Simulation summary

SevenNet-0 (machine-learned potential) gives the (100) surface of Ag2Na2OTe [Cmm2] (12.2 Å film) a surface formation energy of 0.14 J/m^2.
r2SCAN predicts that the Sn₃Se₂Te (112̄0) surface [P3̄m1] (slab thickness = 8.7 Å) has a surface formation energy of 0.18 J/m^2.
PBEsol predicts that the PtTe (101̄1) surface [R3̄m] (slab thickness = 6.8 Å) has a surface formation energy of 0.67 J/m^2.
PBE predicts that the (100) surface of Cs4PF [Pmn21] (11.4 Å film) (remark: doubtful: it includes the strain energy of another functional's geometry) has a surface formation energy of 0.15 J/m^2.